DFT results

Calculations on ilmenite silver antimonate (space group R-3) with DFT-r2SCAN yield a formation energy of -1.13 eV/atom. Calculations on CsAg3S2 (space group C2/m) with DFT-r2SCAN yield a formation energy of -0.51 eV/atom. With DFT-r2SCAN, we obtain for TaTc (space group Pm-3m) a formation energy of -0.58 eV/atom. Calculations on RhAu8 (space group I4/mmm) with r2SCAN+rVV10 yield a formation energy of 0.06 eV/atom. Calculations on Pd3InSb2 (space group Cmcm) with DFT-r2SCAN yield a formation energy of -0.49 eV/atom. Calculations on LaFe2Al10 (space group Cmcm) with DFT-r2SCAN yield a formation energy of -0.29 eV/atom. With DFT-r2SCAN, we obtain for YRhGa3Ge (space group I4mm) a formation energy of -0.66 eV/atom. Calculations on LiFeTiO4 (space group Imma) with r2SCAN+U yield a formation energy of -2.51 eV/atom. With DFT-r2SCAN, we obtain for ZrPdGe (space group Pnma) a formation energy of -0.95 eV/atom. With DFT-r2SCAN, we obtain for NaTiO(BO3) (space group Pnma) a formation energy of -2.77 eV/atom. Calculations on CaAl2As2O7 (space group R32) with DFT-r2SCAN yield a formation energy of -2.51 eV/atom. With DFT-r2SCAN, we obtain for BaAu2F8 (space group I-4) a formation energy of -2.10 eV/atom.